According to AM05, GaAlPt2Ge2 (P-4m2, no. 115) has an excess enthalpy over a mechanical mixture of F-43m PtGaGe and F-43m PtAlGe of -0.758 meV per atom.